compound  system  method  remark  O 1s core-level shift relative to the mean binding energy inside the defect-free amorphous SiO2 on the channel's upper face [eV]
ZrO2/SiO2 on a (001)-oriented silicon substrate  added O atom (bonded to 3 Zr at 2.03 to 2.30 Å; 3.2 Å into the amorphous ZrO2 from the SiO2/ZrO2 interface nearest the channel's lower face) at interstitial O (charge -2; 3.2 Å into the amorphous ZrO2 from the SiO2/ZrO2 interface nearest the channel's lower face) in a stack  HSE06 ΔSCF  atoms' shifts narrowly missed their lab check; one small model of the interface; includes a wider rearrangement of the stack; includes this model's interface dipole  -1.99